First-principles data

PBEsol predicts that Cr incorporated on the Al sublattice (Cr_Al) in wurtzite AlN (neutral, 3 unpaired electrons) (remark: from a small supercell, whose images affect the defect strongly; the force constants are rough; sensitive to a small gap between the defect's levels) has a minimum principal value of the onsite force-constant tensor Φii of the chromium atom of 15.0 eV/Å², a Cr self-force constant in the principal direction of intermediate stiffness of 15.9 eV/Å² and a largest eigenvalue of the on-site force-constant matrix of Cr of 19.9 eV/Å².